We ran a calculation of effective masses (r2SCAN on HSE06's structure, without spin-orbit coupling) on Hg2AlPSe2 (space group Cc) and found that its mean hole mass is 0.85 mₑ, its density-of-states mass of the electrons is 0.11 mₑ, its electron mass in the lightest direction is 0.09 mₑ, its electron mass in the heaviest direction is 0.14 mₑ, its electrons' distance to the next band at their edge is 1.06 eV and its density-of-states mass of the holes is 3.39 mₑ.